Simulation summary

formula; symmetry; functional; remark; In4GaSb5–In4GaAs5 mixing energy (Imm2 endmembers as reference) [meV atom⁻¹]
In4GaSb3As2; Cm; r2SCAN+D3(BJ); doubtful: it includes the strain energy of another functional's geometry; 11.35